Calculated properties

With LAK on r2SCAN geometries, we obtain for an O atom (bonded to 2 In and 2 Zn; 3.80 Å from the defect) at interstitial H (charge -1; as H on metal; nearest metals Zn at 1.6 Å, In at 2.0 Å, Zn at 2.4 Å, Zn at 2.6 Å and Zn at 3.2 Å) in amorphous In-Ga-Zn oxide (In:Ga:Zn = 5:1:6) (remark: such values missed their lab check; a learned potential made the glass; usually not the lowest form at this charge; includes a lasting rearrangement of the glass) an oxygen-17 quadrupolar coupling C_Q of 2.38 MHz.
With LAK on r2SCAN geometries, we obtain for an O atom (bonded to 1 In and 2 Ga; 3.24 Å from the defect) at an O vacancy (charge 0; the missing O was bonded to 1 In, 1 Ga and 1 Zn; nearest metals Ga at 1.6 Å, Zn at 1.8 Å, In at 2.5 Å, Zn at 3.2 Å and Ga at 3.3 Å) in amorphous In-Ga-Zn-O (In:Ga:Zn = 1:2:1) (remark: such values missed their lab check; a learned potential made the glass) an oxygen-17 quadrupolar coupling C_Q of 5.66 MHz.
Calculations on an O atom (bonded to 2 In and 2 Zn; 3.70 Å from the defect) at interstitial H (charge +1; as a hydroxyl; nearest metals Zn at 2.4 Å, Zn at 2.4 Å, Zn at 2.5 Å, Zn at 2.6 Å and In at 2.8 Å) in amorphous In-Zn oxide (In:Zn = 1:2) with HSE06 on r2SCAN geometries (remark: such values missed their lab check; a learned potential made the glass) yield an oxygen-17 quadrupolar coupling C_Q of -3.44 MHz.
Calculations on an O atom (bonded to 3 In and 1 Ga; 3.61 Å from the defect) at interstitial H (charge -1; as a hydroxyl; nearest metals Ga at 2.2 Å, Ga at 2.7 Å, Ga at 2.7 Å, Ga at 2.8 Å and In at 3.0 Å) in amorphous In-Ga-Zn-O (In:Ga:Zn = 1:4:1) with HSE06 on r2SCAN geometries (remark: such values missed their lab check; a learned potential made the glass; metals trap two of the electrons, and in HSE06 such forms are almost never as stable as charge +1; includes a lasting rearrangement of the glass) yield an oxygen-17 quadrupolar coupling C_Q of 2.88 MHz.
Calculations on an O atom (bonded to 1 Ga and 2 Zn; 3.30 Å from the defect) at interstitial H (charge -1; as a hydroxyl; nearest metals Zn at 2.3 Å, Zn at 2.7 Å, Zn at 2.7 Å, Ga at 2.8 Å and In at 2.8 Å) in amorphous In-Ga-Zn-O (In:Ga:Zn = 1:1:4) with r²SCAN (remark: such values missed their lab check; a learned potential made the glass; metals trap two of the electrons, and in HSE06 such forms are almost never as stable as charge +1; includes a lasting rearrangement of the glass) yield an oxygen-17 quadrupolar coupling C_Q of 4.48 MHz and a η_Q of 0.28.
With LAK on r2SCAN geometries, we obtain for an O atom (bonded to 2 Ga and 1 Zn; 3.04 Å from the defect) at interstitial H (charge -1; as H on metal; nearest metals Zn at 1.7 Å, Zn at 1.7 Å, Zn at 3.2 Å, Ga at 3.3 Å and Ga at 3.3 Å) in amorphous ternary oxide containing gallium and zinc in a mole ratio of 1 to 1 (remark: such values missed their lab check; a learned potential made the glass; usually not the lowest form at this charge) an oxygen-17 quadrupolar coupling C_Q of 4.98 MHz.
With HSE06 on r2SCAN geometries, we obtain for an O atom (of a hydroxyl; neighbours Zn at 2.00 Å (which has 5 O), In at 2.26 Å (6 O), In at 2.33 Å (6 O); H at 0.979 Å; 0.98 Å from the defect) at an O vacancy holding two H (charge +2; as one H on metal and a hydroxyl; the missing O was bonded to 3 In and 1 Ga; nearest metals Ga at 1.8 Å, In at 2.2 Å, In at 2.5 Å, In at 2.8 Å and In at 3.6 Å) in amorphous In-Ga-Zn-O (In:Ga:Zn = 10:1:1) (remark: such values missed their lab check; a learned potential made the glass; includes a lasting rearrangement of the glass) an oxygen-17 quadrupolar coupling C_Q of -6.55 MHz and a η_Q of 0.06.
With r²SCAN, we obtain for an O atom (bonded to 3 In; 2.67 Å from the defect) at interstitial H (charge +1; as a hydroxyl; nearest metals In at 2.6 Å, Ga at 2.6 Å, Ga at 2.7 Å, In at 2.9 Å and In at 2.9 Å) in amorphous In-Ga oxide (In:Ga = 3:1) (remark: such values missed their lab check; a learned potential made the glass) an oxygen-17 quadrupolar coupling C_Q of 1.67 MHz and a η_Q of 0.89.
Calculations on an O atom (bonded to 2 In and 1 Ga; 3.94 Å from the defect) at interstitial H (charge +1; as a hydroxyl; nearest metals Ga at 2.3 Å, In at 2.4 Å, In at 2.6 Å, Ga at 2.7 Å and In at 2.9 Å) in amorphous In-Ga oxide (In:Ga = 1:2) with HSE06 on r2SCAN geometries (remark: such values missed their lab check; a learned potential made the glass) yield an oxygen-17 quadrupolar coupling C_Q of 6.39 MHz.
Calculations on an O atom (bonded to 3 Ga; 3.93 Å from the defect) at an O vacancy (charge +2; the missing O was bonded to 3 Ga; nearest metals Ga at 2.2 Å, Ga at 2.5 Å, Ga at 2.5 Å, Ga at 3.0 Å and Ga at 3.6 Å) in glassy Ga2O3 with HSE06 on r2SCAN geometries (remark: such values missed their lab check; a learned potential made the glass) yield an oxygen-17 quadrupolar coupling C_Q of 5.71 MHz.
With LAK on r2SCAN geometries, we obtain for an O atom (bonded to 1 Ga and 2 Zn at 1.78 to 2.31 Å) in amorphous In-Ga-Zn oxide (In:Ga:Zn = 1:3:6) (defect-free, quenched sample 6) (remark: such values missed their lab check; a learned potential made the glass; the sign means little, as η is near 1) an oxygen-17 quadrupolar coupling C_Q of 4.12 MHz.
With r2SCAN with semicore states, we obtain for an O atom (bonded to 3 Ga at 1.82 to 1.90 Å) in amorphous ternary oxide containing gallium and zinc in a mole ratio of 5 to 1 (pristine structure from quench run 6) (remark: such values missed their lab check; a learned potential made the glass) an oxygen-17 quadrupolar coupling C_Q of 5.11 MHz.
With LAK on r2SCAN geometries, we obtain for an O atom (bonded to 1 Ga and 3 Zn; 3.64 Å from the defect) at interstitial H (charge +1; as a hydroxyl; nearest metals Zn at 2.4 Å, Ga at 2.5 Å, Zn at 2.6 Å, Ga at 2.6 Å and Zn at 2.8 Å) in amorphous ternary oxide containing gallium and zinc in a mole ratio of 1 to 5 (remark: such values missed their lab check; a learned potential made the glass) an oxygen-17 quadrupolar coupling C_Q of 3.55 MHz.
With LAK on r2SCAN geometries, we obtain for an O atom (bonded to 1 In and 2 Ga; 2.74 Å from the defect) at interstitial H (charge +1; as a hydroxyl; nearest metals Ga at 2.4 Å, In at 2.6 Å, Ga at 2.7 Å, Ga at 2.9 Å and Ga at 3.0 Å) in amorphous ternary oxide containing indium and gallium in a mole ratio of 1 to 5 (remark: such values missed their lab check; a learned potential made the glass) an oxygen-17 quadrupolar coupling C_Q of 4.79 MHz.
Calculations on an O atom (bonded to 3 In; 3.09 Å from the defect) at an O vacancy holding one H (charge -1; as H on metal; the missing O was bonded to 2 In, 1 Ga and 1 Zn; nearest metals Zn at 2.0 Å, Ga at 2.1 Å, In at 2.3 Å, In at 2.5 Å and In at 3.2 Å) in amorphous In-Ga-Zn-O (In:Ga:Zn = 3:1:1) with HSE06 on r2SCAN geometries (remark: such values missed their lab check; a learned potential made the glass; it may ionize in a larger cell; metals trap two of the electrons, and in HSE06 such forms are almost never as stable as charge +1) yield an oxygen-17 quadrupolar coupling C_Q of 3.70 MHz.
With LAK on r2SCAN geometries, we obtain for an O atom (bonded to 2 Ga and 1 Zn; 2.87 Å from the defect) at interstitial H (charge -1; as H on metal; nearest metals Ga at 1.5 Å, Ga at 3.3 Å, Zn at 3.3 Å, Ga at 3.3 Å and Ga at 3.4 Å) in amorphous ternary oxide containing gallium and zinc in a mole ratio of 2 to 1 (remark: such values missed their lab check; a learned potential made the glass; usually not the lowest form at this charge; includes a lasting rearrangement of the glass) an oxygen-17 quadrupolar coupling C_Q of 4.99 MHz.